crystal	space group	system	functional	calculated band gap at the surface [eV]
trirutile Fe2LiF6(110) surface	P42nm	terminated by 3 F, with Li2Fe4F6 beneath	r²SCAN+U	0.79
Sc2Se3 (scandium(III) selenide)	Fddd	(010)-oriented surface, Sc2Se3-terminated, with Sc2Se3 beneath	r2SCAN meta-GGA	0.98
KSb2PO12S2(011) surface	P-1	K-terminated, with O beneath	r2SCAN meta-GGA	4.77
C9H4MnN2O4(001) surface	P21/c	terminated by H (out of CH2), with N (out of NH), C, H (out of NH), C, N, CH (out of CH2) and C beneath	r²SCAN+rVV10	2.37
MnNa5O4(110) surface	Pmn21	Na-terminated, with Na and O beneath	r²SCAN+U	0.73
double perovskite RuCoY2O6(010) surface	-	terminated by half a layer of O, with half a layer of O and Y beneath	r²SCAN+U	0.16
SrAs2O6(10-10) surface	P-31m	terminated by half a layer of SrO2, with As beneath	r2SCAN meta-GGA	3.78
C14H10Li2O6	P21/c	(001) surface, ending in H over H, H and O	r²SCAN+rVV10	1.23